Computed values

DFT-PBE run on YCd4SbO4 (space group P4/mmm), with the lattice vectors of YCd4AsO4 finished: Hill-averaged shear modulus G_H = 31.11 GPa, VRH-averaged elastic modulus E = 84.46 GPa, elastic stiffness constant C11 = 152.1 GPa, elastic stiffness constant C12 = 96.29 GPa, elastic stiffness constant C13 = 66.64 GPa, elastic stiffness constant C33 = 134.4 GPa